According to PBEsol, V3Ga3Al2 in Pmmm has a K_0 of 142 GPa. According to r2SCAN, ordered In0.25Al0.75P0.75Sb0.25 in Pmm2 (+2% strain applied along the [001] axis) has a strain energy of 2.240 meV/atom and an axial stress under uniaxial loading (tensile positive) of 1.546 GPa. At the MS-B86bl level, ErPdBi in F-43m shows a volume of 24.7 A^3/atom. According to PBEsol, Ag3TeO3F3 in R3 has an elastic stiffness c44 of 9.29 GPa, a ν_H of 0.424, a longitudinal sound velocity v_l (polycrystalline) of 2.980 km/s, a transverse sound velocity v_t of the polycrystalline aggregate of 1.080 km/s and a Debye characteristic temperature from elastic data of 150.8 K. At the HSE06 level, Ag3PO4 in P-43n (-0.8% uniaxial strain along [001]) shows a theoretical VBM–CBM gap of 1.79 eV. According to PBEsol, TaNiGa in P-62m ((0001)-plane biaxial strain: -1%) has a DOS within ~0.2 eV of E_F of 0.441 states/eV per atom, a strain energy of 2.024 meV/atom and a mean biaxial stress (tension positive) of -2.310 GPa. At the evGW0@r2SCAN level, Ba3P2O2S6 in P-3m1 shows a theoretical direct gap E_g,dir of 4.077 eV. At the r2SCAN+D3(BJ) level, AsI2 in P-1 shows a G_VRH of 5.78 GPa, an E_VRH of 14.37 GPa and a ν_H of 0.243. At the MEAM (force field) level, Fe14CoNi in I4/mmm shows a volume of 11.7 A^3/atom. At the MACE-MPA-0 (machine-learned potential) level, VFe4AlSi2 in R3m (R3m-type order, 25% pairs of dissimilar atoms) shows a volume of 10.9 A^3/atom. At the PBEsol+D3(BJ) level, ordered CdSe0.25Te0.25S0.5 in Amm2 ((100)-plane biaxial strain: -1.6%) shows a theoretical direct gap E_g,dir of 0.373 eV. At the r2SCAN level, Mg3WN4 in I-42m shows a harmonic average of the effective mass of holes over crystal directions of 2.622 m_0. At the r2SCAN level, Cu2MnCl4 in I-4 shows a formation energy of -0.98 eV per atom. At the r2SCAN level, ordered GeSe0.6Te0.4 in C2/m (under 1.5 GPa pressure) shows an a-axis lattice constant of 13.42 Å, a lattice parameter b of 4.049 Å, a cell length c of 9.860 Å, a theoretical density of 6.086 g/cm^3 and a mean NN distance of 2.806 Å. At the AM05 level, Mg2NiAl in P63/mmc (+1.5% strain applied along the [1-100] axis) shows a DOS within ~0.2 eV of E_F of 0.353 states/eV per atom. According to PBEsol, NaCl-type SnTe (+1.5% strain applied along the [111] axis) has a strain energy of 0.854 meV/atom and an axial stress under uniaxial loading (tensile positive) of 0.627 GPa. According to HSE06+D3, C2H9N4O4Bi in Cc has a theoretical direct gap E_g,dir of 4.884 eV and a harmonic average of the effective mass of holes over crystal directions of 2.589 m_0. According to WC, alpha-AgGaO2 in R-3m (-0.8% uniaxial strain along [0001]) has a strain energy of 1.012 meV/atom and an axial stress under uniaxial loading (tensile positive) of -3.394 GPa. According to PBEsol, NiAgF4 in Cmmm has a softest optical mode frequency at q = 0 (negative if unstable) of 48.11 cm⁻¹. At the HSE06@PBE level, SnSO3 in P21/m shows a theoretical direct gap E_g,dir of 3.928 eV. According to PET-OMat-S (machine-learned potential), CoNi6Cu5 in Immm (remark: without LO-TO splitting) has a highest phonon wavenumber at q = 0 (without LO–TO splitting) of 280 cm⁻¹. According to r2SCAN, BaCrFeP2O8 in R3 has a net spin moment of 0.46 μB per atom. According to PBEsol, HgSnAs2 in Pmm2 has a volume of 28.3 A^3/atom. According to MACE-MPA-0 (machine-learned potential), Mn3Ir in Pm-3n (remark: not the ground state) has a softest optical mode frequency at q = 0 (negative if unstable) of 89.15 cm⁻¹. At the LDA level, MgTaRu2 in Fm-3m shows a DOS within ~0.2 eV of E_F of 0.708 states/eV per atom and an average electron speed at the Fermi level of 4.265 10⁵ m/s. At the r2SCAN level, Ba2CoZnO2S2 in P3m1 ((0001)-plane biaxial strain: +1.2%) shows a harmonic average of the effective mass of holes over crystal directions of 2.998 m_0, a largest atomic spin magnetic moment of 2.510 μB, a strain energy of 1.899 meV/atom and a mean biaxial stress (tension positive) of 1.248 GPa. At the PBEsol level, MnPtS2 in R-3m (in the ferromagnetic phase) shows a net spin moment of 0.47 μB per atom. At the PET-MAD-S 1.6 (machine-learned potential) level, Y4TiN5 in I4/m (remark: without LO-TO splitting) shows a highest phonon wavenumber at q = 0 (without LO–TO splitting) of 522 cm⁻¹. At the SCAN level, Co3GaAl2 in I4/mmm (I4/mmm-type order, 67% pairs of dissimilar atoms) (remark: doubtful: it includes the strain energy of another functional's geometry) shows a formation energy of -0.51 eV per atom. According to PET-OMat-S (machine-learned potential), W2FePt9 in P4/mmm has a softest optical mode frequency at q = 0 (negative if unstable) of 56.96 cm⁻¹. According to r2SCAN, Pt4GeTe5 in R-3m ((11-20)-plane biaxial strain: -2.4%) has a DOS within ~0.2 eV of E_F of 0.458 states/eV per atom, a strain energy of 13.90 meV/atom and a mean biaxial stress (tension positive) of -4.304 GPa. At the LC-ωPBE level, BaCaHgP2 in Cmc21 shows a theoretical VBM–CBM gap of 5.41 eV.